Computed values

Calculations on Ni substituting for Cr in CrTiWN3 (P3m1) (1 in 4) with DFT-r2SCAN (remark: doubtful: the cells may be in different spin or electronic states, so their differences needn't come from the stated change) yield a substitutional energy of 0.27 eV.
Calculations on a Ga_Se center in FO3SeY (P21/c) (on 1 of 4 sublattice sites) with DFT-r2SCAN yield a substitutional energy of 0.56 eV.
Calculations on a La_Hf center in Hf2Se4Te2Ti (C2/m) (on 1 of 6 sublattice sites) with rev-vdW-DF2 (remark: doubtful: it includes the strain energy of another functional's geometry) yield a substitutional energy of 0.22 eV.
Calculations on an Ag_Cd center (site 1 of 3) in Cd5S3Se2 (C2) (on 1 of 15 sublattice sites) with r2SCAN+D3(BJ) yield a substitutional energy of 2.27 eV.
Calculations on an In_Si center in silver orthosilicate (Ag4SiO4) (P42/n) (on 1 of 4 sublattice sites) with DFT-HSE06 (remark: doubtful: it includes the strain energy of another functional's geometry) yield a substitutional energy of 6.80 eV.
With DFT-r2SCAN, we obtain for a Zn_Ga center (next to 1 Fe and 10 Ga) in FeGa12Mn (Amm2) (on 1 of 24 sublattice sites) (remark: doubtful: the cells may differ in a second way, such as a distortion that only some of them made, so their differences needn't come from the stated change) a substitutional energy of -0.40 eV.
With r2SCAN+D3(BJ)+SOC, we obtain for a P_S center (site 6 of 6) in NbS3SeSn (P3m1) (on 1 of 18 sublattice sites) a substitutional energy of 1.39 eV.
With vdW-DF2, we obtain for As substituting for Bi in SrBiNO5 (P1) (1 in 4) (remark: doubtful: it includes the strain energy of another functional's geometry) a substitutional energy of 0.52 eV.
Calculations on a Fe_Mg center in BaBiFMg (P4/nmm) (on 1 of 8 sublattice sites) with r2SCAN+rVV10 (remark: doubtful: it includes the strain energy of another functional's geometry) yield a substitutional energy of 2.05 eV.
Calculations on an Al_Ge center (site 3 of 3) in Cu3Ge4PtSr2 (C222) (on 1 of 12 sublattice sites) with r2SCAN+SOC (remark: doubtful: it includes the strain energy of another functional's geometry) yield a substitutional energy of 0.08 eV.
With r2SCAN+rVV10, we obtain for a Pb_Ag center in wurtz-stannite Ag2CdS4Si (on 1 of 8 sublattice sites) a substitutional energy of 1.19 eV.
With MACE-MPA-0 (machine-learned potential), we obtain for an As_Ge center in GeSi7 (P2/c) (on 1 of 4 sublattice sites) a substitutional energy of 0.18 eV.
Calculations on Ga substituting for Hg in MgHg2S3 (Imm2) (1 in 10) with DFT-r2SCAN yield a substitutional energy of -0.60 eV.
Calculations on vanadium incorporated on the Ta sublattice in Al5TaZn2 (C2/m) (on 1 of 4 sublattice sites) with SevenNet-l3i5 (machine-learned potential) yield a substitutional energy of 0.42 eV.
Calculations on a Cl_F center (site 1 of 2) in F6In2Ti (C2/m) (on 1 of 18 sublattice sites) with DFT-r2SCAN (remark: doubtful: it includes the strain energy of another functional's geometry) yield a substitutional energy of 2.44 eV.
Calculations on a Pb_In center in Ga3InIr4La2 (P-4m2) (on 1 of 4 sublattice sites) with DFT-HSE06 yield a substitutional energy of 0.72 eV.
With DFT (LDA), we obtain for Ge substituting for Sb in In2Ga2As3Sb (Fmm2) (1 in 4) (remark: doubtful: it includes the strain energy of another functional's geometry) a substitutional energy of 0.70 eV.
Calculations on a Cd_In center (site 3 of 3) in AuIn3Sr2 (Cm) (on 1 of 12 sublattice sites) with DFT-PBEsol yield a substitutional energy of 0.26 eV.
Calculations on Ag substituting for Ir in ScIr2In (P4/mmm) (1 in 16) with SOGGA11 (remark: doubtful: it includes the strain energy of another functional's geometry) yield a substitutional energy of 0.94 eV.
With r2SCAN+rVV10, we obtain for Sb substituting for As in CuCo2As2O8 (P-1) (1 in 8) (remark: doubtful: it includes the strain energy of another functional's geometry) a substitutional energy of 0.84 eV.
Calculations on an Al_In center in Hf3InN2 (P63/mmc) (on 1 of 6 sublattice sites) with PET-MAD-S 1.6 (machine-learned potential) yield a substitutional energy of -0.12 eV.
With DFT-HSE06, we obtain for a Cu_Ag center in AgBa4Rh2 (I-42d) (on 1 of 4 sublattice sites) a substitutional energy of 0.43 eV.
With optPBE-vdW, we obtain for Mn substituting for Ru in TaRuCu (I4mm) (1 in 9) (remark: doubtful: it includes the strain energy of another functional's geometry) a substitutional energy of 0.62 eV.
With DFT-r2SCAN, we obtain for an Al_Hg center in Hg2Se7Zn5 (Imm2) (on 1 of 4 sublattice sites) a substitutional energy of -0.43 eV.
Calculations on an Y_Ti center in MoSi2-type PdTi2 (on 1 of 18 sublattice sites) with DFT-r2SCAN yield a substitutional energy of 1.02 eV.
With DFT-r2SCAN, we obtain for a Co_Pt center in As4Ba3Pt (C2/m) (on 1 of 5 sublattice sites) (remark: doubtful) a substitutional energy of 1.06 eV.
Calculations on a Sr_Ta center (site 1 of 2) in 6R-tantalum diselenide (R3m) (on 1 of 8 sublattice sites) with PET-MAD-S 1.6 (machine-learned potential) (remark: doubtful: it includes the strain energy of another functional's geometry) yield a substitutional energy of 0.79 eV.
Calculations on a Ca_Sr center (8-fold site) in O7Sn2Sr3 (Cmcm) (on 1 of 6 sublattice sites) with r2SCAN+rVV10 yield a substitutional energy of 0.11 eV.
With r2SCAN+rVV10, we obtain for a Te_Mg center in layered hexagonal MgMoN2 (on 1 of 8 sublattice sites) (remark: doubtful: it includes the strain energy of another functional's geometry) a substitutional energy of 9.99 eV.
With DFT-PBEsol, we obtain for a Bi_Ta center (next to 4 N and 2 O) in gamma-NOTa (on 1 of 16 sublattice sites) a substitutional energy of 7.13 eV.
With SOGGA, we obtain for an Ir_Ru center in CaO4Ru (I41/amd) (on 1 of 8 sublattice sites) (remark: doubtful: it includes the strain energy of another functional's geometry) a substitutional energy of 2.13 eV.
Calculations on a Bi_Sn center (site 2 of 3) in CaNb6Sn6 (P6/mmm) (on 1 of 18 sublattice sites) with DFT-r2SCAN yield a substitutional energy of 0.33 eV.